At the r²SCAN level, Li8OS3 (I4/mmm) shows a volume of 13.4 Å³/atom.